Simulation summary

gold(I) cyanide [P6mm] was studied in rev-vdW-DF2, where its cell volume per atom equals 17.0 Å^3/atom.
Within r²SCAN, Be1 Li1 Nb1 O3 [P3m1] (spin-paired calculation) is found to have a cell volume per atom of 9.1 Å^3/atom.